Q: What does DFT (PBEsol) give for a TaN(001)/a-HfO2/TaN(001) stack with 4.8 × 10¹⁴ cm⁻² of additional O (interface 2) (remark: one small model of the interface; the same calculation in HSE06 failed its lab check on electron barriers)?
A: The p-type SBH, EF − E_VBM(oxide) is 2.96 eV.

Task: estimate the harmonic transition-state theory on rev-vdW-DF2 result for the dissociation step *CH2CH → *CH2 + *CH on the (211) facet of Rh (remark: this method missed its lab check on barriers).
Answer: log₁₀ of the forward rate constant kf (s⁻¹) at 200 °C 2.9, log₁₀ of the forward rate constant kf (s⁻¹) at 300 °C 4.6, log₁₀ of the forward rate constant kf (s⁻¹) at 400 °C 5.8 and log10 of the site-normalized backward rate constant in s⁻¹ at unit coverages, 300 °C 1.5

Q: What does r²SCAN+rVV10 give for the reaction Hf(OiPr)4 → C12H27HfO4* + H* (by C-H scission; Hf(OiPr)4 = tetraisopropoxohafnium) on pristine Mo(110) (1.54 nm² cell) (remark: not checked against measurements)?
A: The energy of the adsorbed products relative to the separated reactants is -4.39 eV.

Q: What does transition-state theory on r²SCAN+rVV10 give for the reaction [C3H4F3S]* + MoO2Cl2 → Cl* + [C3H4F3S]MoO2Cl at a full inhibitor layer of CF3C2H4SH (bound by CF3C2H4SH + OH* → C3H4SF3* + H2O; 2.7 per nm²), less one molecule per cell, on a-Al2O3 with a surface OH coverage of 7.2 per nm² (1.11 nm² cell, gas at 10 Pa) (remark: not checked against measurements; an unconfirmed saddle; one patch of a glass that a learned potential made; other bonds change too; the slab has a lower form; with estimated vibrations)?
A: The Arrhenius activation energy referenced to the adsorbed state at 400 °C is 0.41 eV, the log₁₀ of the Arrhenius prefactor for the surface reaction starting from the adsorbed state, in s⁻¹, at 400 °C is 13.2, the log10 of the forward rate constant from the adsorbed state (s⁻¹) at 400 °C is 10.1 and the log10 of the reaction probability per surface collision at 400 °C is 0.0.

Task: estimate the PBEsol on HSE06 geometries result for a substitutional cobalt impurity at the hafnium site in monoclinic hafnium oxide (space group P21/c, monoclinic) (charge -1, spin 2, about C1 symmetry, nucleus: O with 3 Hf at 2.12 to 2.22 Å and 1 Co at 2.17 Å, 2.17 Å from the atom with the most spin).
Answer: Fermi contact hyperfine coupling a_iso of ¹⁷O -9.98 MHz, electron–nuclear dipolar coupling constant T for ¹⁷O (A∥ = A_iso + 2T) -4.00 MHz, electric quadrupole interaction constant eQV_zz/h of O-17 -1.48 MHz and integrated spin magnetization in the atom's Voronoi volume 0.107 electrons

Q: What does r²SCAN on HSE06 geometries give for C on Si's site next to a vacancy of O in α-quartz SiO2 (space group P3221) (charge +1, spin 1/2, about C1 symmetry, nucleus: C with 3 O at 1.27 to 1.28 Å, part of the defect, 3.67 Å from the atom with the most spin) (remark: this charge is never the stable one)?
A: The integrated spin magnetization in the atom's Voronoi volume is 0.022 electrons.

Q: What does LAK with a full core hole on r²SCAN geometries give for a random O atom in a-InGaZnO4 model prepared by cooling at 3 K/ps (defect-free) (remark: such values missed their lab check; a learned potential made the glass)?
A: The mean of 32 site-resolved O K-edge NEXAFS onsets (threshold of 0.25 Mb, spectra broadened by 1 eV and calibrated to the experimental peak of ZnO) is 532.19 eV, the lowest O K-edge XAS onset energy among 32 sites (at a cross section of 0.25 Mb, broadened by 1 eV, aligned to the experimental ZnO peak) is 530.91 eV, the oxygen K-edge X-ray absorption threshold, highest of 32 sites, taken where the cross section reaches 0.25 Mb with 1 eV broadening and calibration against the measured peak of ZnO is 533.47 eV, the O K-edge onset std. dev. (1σ, 32 sites) is 0.49 eV, the mean O K-edge absorption threshold energy over the 6 sites coordinated to 2 Ga and 1 Zn (defined at 0.25 Mb, 1 eV broadening, energy axis calibrated on the measured ZnO peak) is 532.61 eV and the mean O K-edge absorption threshold energy over the 3 sites coordinated to 1 Ga and 2 Zn (defined at 0.25 Mb, 1 eV broadening, energy axis calibrated on the measured ZnO peak) is 532.21 eV.

Task: estimate the DFT (r2SCAN) result for the fcc-Al(111)/CsCl-structured NiAl(110) heterointerface (listed from the bottom up, matched at 10:6 surface cells, strained by up to 0.7%, each crystal's close-packed rows turned from the last one's by 19°) (remark: an idealized interface).
Answer: net charge per unit area of the bottom Al from Bader analysis 5.8 e/nm² and net Bader charge per unit area of the upper NiAl -5.8 e/nm²

Task: estimate the rev-vdW-DF2 result for SiCl3N(CH3)2 on Si-terminated CoSi2(111) (remark: this method missed its lab check on binding energies).
Answer: adsorption free energy in the harmonic approximation at 200 °C and 10 Pa 0.72 eV, adsorption free energy in the harmonic approximation at 300 °C and 10 Pa 1.00 eV and adsorption free energy in the harmonic approximation at 400 °C and 10 Pa 1.26 eV

Task: estimate the ωB97M-V/C-PCM//B3LYP-D4 result for Ge–H bond oxidation in GeH(GeH3)2-H (Ge cluster model) by aqueous HO2⁻ (3 further explicit waters, etchant at 1 mol/L, one-step oxidation) (remark: this method missed its lab check; the change with temperature is unreliable; B3LYP-D4 and ωB97M-V disagree, so the saddle may be misplaced; probably too high, as this functional overestimates saddles with a long O-O bond; ωB97M-V's barriers for Ge and SiGe are far above those from measured etch rates).
Answer: log10 of the pseudo-first-order Eyring rate constant per bond in s⁻¹ at 80 °C and 1 mol/L etchant -9.5

Task: estimate the ωB97M-V/SMD//B3LYP-D4 result for the aqueous cleavage of the Si-N bond of SiH-NH at a corner of the cage Si4(NH)6, whose other corners bear H (a cluster model of silicon nitride) by HF with H3O⁺ (3 further explicit waters, etchant at 1 mol/L, its parts already together, associative path) (remark: this method missed its lab check; in ωB97M-V/SMD the path only runs downhill; the change with temperature is unreliable; ωB97M-V's Si-N barriers are far below those from measured etch rates).
Answer: activation free energy at 80 °C (largest rise from the reactants or any earlier minimum) 0.0 kJ/mol and log₁₀(k_TST/s⁻¹) per bond (80 °C, [preassociated etchant] = 1 M) 12.9

Task: estimate the r²SCAN+rVV10 result for the reaction Co(PEt3)2* + 2 Cl* → Co vacancy + CoCl2(PEt3)2(g) at a top Co atom (originally bonded to 5 Cl) on CoCl2 (10-14) (1.49 nm² cell) (remark: not checked against measurements; another spin state is close in energy; crowded by its periodic images).
Answer: energy change on desorption of the etch product 1.93 eV

Task: estimate the ωB97M-V//r²SCAN+rVV10 with a CCSD(T) cluster correction result for the reaction Si2H6(g) → SiH3* + SiH3* (dissociative adsorption) at the two atoms of one dimer (bare Si and bare Si) on H-terminated Si0.75Ge0.25(001)-(2×1) apart from the reaction site, pseudomorphically strained to Si (−1.0%) (2.36 nm² cell) (remark: r2SCAN+rVV10 missed its lab check on barriers; one random arrangement of the alloy).
Answer: ΔE‡ (from the adsorbed state) 0.74 eV, transition-state energy relative to the separated reactants 0.28 eV, reverse barrier 3.03 eV and overall kinetic barrier (largest cumulative energy climb between any state and a later one) 0.74 eV

Task: estimate the rev-vdW-DF2 result for adsorbed CH2N on Si-terminated tetragonal WSi2(112) (remark: this method missed its lab check).
Answer: formation energy referenced to gas-phase CH4, NH3 and H2 0.85 eV

Task: estimate the DFT (r2SCAN) result for a Zn atom (bonded to 4 O; 3.51 Å from the defect) at an O vacancy holding two H (charge +2; as one H on metal and a hydroxyl; the missing O was bonded to 4 Zn; nearest metals Zn at 2.1 Å, Zn at 2.2 Å, Zn at 2.3 Å, Zn at 2.8 Å and Zn at 3.7 Å) in amorphous Ga-Zn oxide (Ga:Zn = 1:5) (remark: not checked against measurements; a learned potential made the glass; without the cell's charged background, about 0.2 eV higher per unit of positive charge; with the core hole its sign may differ).
Answer: initial-state chemical shift of the Zn 1s binding energy from its mean in the defect-free film -0.35 eV and initial-state Zn 1s core-level binding energy shift relative to the same atom in the defect-free structure 0.49 eV

Q: What does PBEsol on rescaled r²SCAN geometries give for decohesion at a (111) layer of molybdenum atoms substituting for copper in cubic Cu (copper) (space group Fm-3m, cubic) (4.52 Mo per nm² or 1 per 4 primitive cells of the plane, neutral cell, cut between atomic planes 2.06 Å apart) (remark: not checked against measurements; may be of another magnetic state)?
A: The Griffith work of fracture after relaxation (both fracture surfaces together) is 3.47 J m-2.

Task: estimate the LAK on r²SCAN geometries result for an O atom (bonded to 4 In; 3.98 Å from the defect) (the lower in coupling of 2 such) at an O vacancy holding two H (charge +2; as one H on metal and a hydroxyl; the missing O was bonded to 1 In and 2 Ga; nearest metals Ga at 1.7 Å, Ga at 2.2 Å, In at 2.4 Å, In at 3.2 Å and Ga at 3.4 Å) in amorphous indium-gallium oxide (3:1 In:Ga) (remark: such values missed their lab check; a learned potential made the glass; includes a lasting rearrangement of the glass).
Answer: nuclear quadrupole coupling constant C_Q of ¹⁷O -1.22 MHz

Task: estimate the HSE06 on r²SCAN+rVV10 geometries result for cubic rocksalt (B1) GaN with 4.17% boron substitution on the cation sublattice (stress-free, one quasi-random Ga46B2N48 cell) (remark: the same calculation in r2SCAN+rVV10 missed its lab check).
Answer: E − Ewz 937.9 meV per formula unit

Q: What does DFT (r2SCAN) give for an O atom (bonded to 3 In; 2.78 Å from the defect) at an O vacancy (charge +2; the missing O was bonded to 4 In; nearest metals In at 2.1 Å, In at 2.3 Å, In at 2.7 Å, In at 2.9 Å and In at 3.2 Å) in amorphous In-Ga-Zn oxide (In:Ga:Zn = 10:1:1) (remark: such values missed their lab check; a learned potential made the glass)?
A: The nuclear quadrupole coupling constant C_Q of ¹⁷O is 5.61 MHz and the electric-field-gradient (EFG) asymmetry η is 0.16.

Task: estimate the B2GP-PLYP-D3(BJ)//ωB97X-D3(BJ) result for the gas-phase dissociation InMe2Ph → InMe2 + Ph (remark: not checked against measurements).
Answer: bond dissociation energy (BDE) at 0 K 3.25 eV

Q: What does PBEsol on HSE06 geometries give for the sulfur–vacancy complex (S_Si–V_Si) in c-silicon (charge -1, spin 1/2, about Cs symmetry) (remark: not a gapped ground state in this method; sensitive to the k-mesh)?
A: The total spin population on the S atoms is 0.02 electrons and the total spin population on the Si atoms is 0.98 electrons.

Q: What does DFT-LDA give for wurtzite Ga0.75Sc0.25N with La on 12.5% of the cation sites (stress-free, one quasi-random Ga30Sc12La6N48 cell) (remark: not checked against measurements)?
A: The kt² is 12.3 %.

Task: estimate the DFT (r2SCAN) result for the recoil ejection of H from the surface of a-Si3N4 with F and NH after structural rearrangement (kick along the outward normal to the H atom, which has 1 H-N bond to the surface and is outermost, 1.16 nm² cell at 0 K) (remark: a learned potential made the glass; on a coarse k-mesh that may miss the band edges).
Answer: theoretical VBM–CBM gap of the slab before the recoil kick 4.46 eV

Task: estimate the r²SCAN+rVV10 result for the reaction HfCp(NMe2)3 → C11H22HfN3* + H* (by C-H scission; HfCp(NMe2)3 = (cyclopentadienyl)tris(dimethylamido)hafnium) at a full inhibitor layer of butanal (bound by butanal → C4H7O* + ½ H2; 3.8 per nm²), less one molecule per cell, on bare Ru(0001) (1.57 nm² cell) (remark: not checked against measurements).
Answer: transition-state energy relative to the separated reactants -0.51 eV, barrier height measured from the adsorbed state 0.45 eV, shift of the transition-state energy by the inhibitor, inhibited less uninhibited surface, each at its best site 2.55 eV and energy of the adsorbed products relative to the separated reactants -1.11 eV

Q: What does r²SCAN+rVV10 give for a free-standing (11-20) film of 8 cation layers cut from hexagonal (P-3m1) La2O3 (indexed on a 3.9 × 3.9 × 6.1 Å cell, bare) (remark: not checked against measurements)?
A: The average net cation charge from Bader analysis in cation layer 1 from the surface, mean of both surfaces is 2.03 e, the average net cation charge from Bader analysis in cation layer 2 from the surface, mean of both surfaces is 2.08 e, the average net cation charge from Bader analysis in cation layer 3 from the surface, mean of both surfaces is 2.08 e and the average net cation charge from Bader analysis in cation layer 4 from the surface, mean of both surfaces is 2.08 e.

Task: estimate the r²SCAN + transition-state theory with r²SCAN vibrations result for the Ru vacancy on the Al-terminated (001) surface of Os2Al3-type Ru2Al3 (ideal cut, lowest-energy termination) (remark: this method missed its lab check on pure metals' adatoms; uses lower magnetic states in which it wasn't relaxed).
Answer: decimal logarithm of the defect diffusivity in cm²/s at 300 °C -28.6, log10 [δ_sD_s (cm³/s)], 100 °C, stoichiometric compound -71.5, log10 [δ_sD_s (cm³/s)], 300 °C, stoichiometric compound -49.4 and log10 [δ_sD_s (cm³/s)], 400 °C, stoichiometric compound -43.3

Task: estimate the RPBE ΔSCF on r²SCAN+rVV10 geometries result for a surface Ti atom (bonded to 5 N, and to N of the adsorbate; 0.1 Å below the adsorbate-free surface's top heavy atom; one of 2 alike) beside intact adsorbed SiMe2(NMe2)2 on bare TiN(100) (coverage 0.86 per nm²) (remark: its lab check passed, but had no case like this; the hole is probably overscreened in this small cell).
Answer: Ti 2p3/2 BE shift from the substrate signal 0.12 eV

Task: estimate the DFT (r2SCAN) result for the Ru-O pair (Ru on Al's site and interstitial O) in Al (space group Fm-3m) (108-site supercell, 2.23 Å apart, sharing no host neighbours, O beside 3 Al) (remark: not checked against measurements).
Answer: binding energy Eb (positive values indicate an attractive interaction) -0.728 eV

Q: What does r²SCAN-D4//ωB97X-D3(BJ) give for the gas-phase dissociative ionization e⁻ + Te(iPr)F → TeF⁺ + iPr + 2 e⁻ (remark: not checked against measurements)?
A: The thermochemical threshold at 0 K is 11.06 eV.

Q: What does r²SCAN+rVV10 give for a cluster of 5 Ir atoms on a WS2 monolayer (lowest form found, unreacted with the surface) (remark: this method missed its lab check; rests on an intact structure that is metastable against reacting with the surface)?
A: The reaction energy for dissociation into adsorbed fragments of 3 and 2 atoms is 4.46 eV.

Task: estimate the ωB97M-V//PBE0-D3(BJ) result for gaseous MgBr.
Answer: ground-state spin multiplicity (2S+1) 2

Task: estimate the r²SCAN+rVV10 result for a V-for-Mo substitution in 2% biaxially tensile-strained freestanding monolayer 2H-MoS2 (remark: a lower bound, as the guest's own compounds aren't counted; not checked against measurements).
Answer: formation energy in charge state 0, Mo-rich conditions, with V in equilibrium with bcc V 0.09 eV and formation energy in charge state 0, S-rich conditions, with V in equilibrium with bcc V -2.64 eV